First-principles data

BaLa2Zn3 (P4/mmm); r2SCAN; Fermi-level density of states 0.70 per eV per atom
YMgPt2P2 (P6_3/mmc, #194); r2SCAN; Fermi-level density of states 0.31 per eV per atom
ScFeSi2 (Cmce, #64); r2SCAN; Fermi-level density of states 0.40 per eV per atom
Au5SnSb2 (P21/m); r2SCAN; Fermi-level density of states 0.35 per eV per atom
Gd3CuAl3Ge2 (P-62m); r2SCAN; Fermi-level density of states 0.39 per eV per atom
Pd2Cu3 (P4/mmm, #123); r2SCAN; Fermi-level density of states 0.28 per eV per atom
La2RhIn6Sn2 (P4/mmm, #123); r2SCAN; Fermi-level density of states 0.38 per eV per atom
Ca2RhO4 (Pbam, #55); r2SCAN; Fermi-level density of states 0.20 per eV per atom
Sc5RuAg4 (P4/mmm); r2SCAN; Fermi-level density of states 0.63 per eV per atom
HfZrCo2 (P4/mmm, #123); r2SCAN; Fermi-level density of states 0.45 per eV per atom
Ca2CuGa3Ge4 (P-4m2, #115); r2SCAN; Fermi-level density of states 0.22 per eV per atom
Ti2Ta3Nb2 (C2/m); r2SCAN; Fermi-level density of states 1.42 per eV per atom
RhCu5Al6 (Cmmm, #65); r2SCAN; Fermi-level density of states 0.18 per eV per atom
Y3Mg3Ir2Pt (P-62m, #189); r2SCAN; Fermi-level density of states 0.59 per eV per atom
Ta2Te3S (P-1, #2); r²SCAN+rVV10; Fermi-level density of states 0.36 per eV per atom
CaLaRu2Ge2 (P4mm); r2SCAN; Fermi-level density of states 0.61 per eV per atom